According to PBEsol, the ruthenium lead silicide Ru2PbSi (P21, no. 4) has a mean distance between the lead site and the 13 closest atoms of 2.938 Å.